First-principles data

The vacancy–hydrogen complex (V$_\text{N}$–H$_\text{i}$) in zinc-blende boron nitride (charge +1, spin 1/2, about C3v symmetry, nucleus: B with 4 N at 1.56 Å, 3.12 Å from the atom with the most spin, mean of 3 alike) was studied in PBEsol on HSE06 geometries, where its isotropic ¹¹B hyperfine coupling constant equals 5.37 MHz, its ¹¹B anisotropic hyperfine constant b (A∥ = a + 2b) equals 0.66 MHz, its C$_{Q}$(¹¹B) equals 0.19 MHz and its net spin within the atom's Voronoi cell equals 0.006 electrons.